DFT results

We ran r2SCAN+rVV10 on the XeF2/MgO(100) adsorption system with a bare substrate (non-dissociative adsorption, θ = 0.71 nm⁻²) (remark: at best metastable, as a reacted form is lower in r2SCAN+rVV10) and found that its min. d(F–Mg), adsorbate F to surface Mg is 2.13 Å and its largest change in Xe-F bond length on adsorption is 0.048 Å.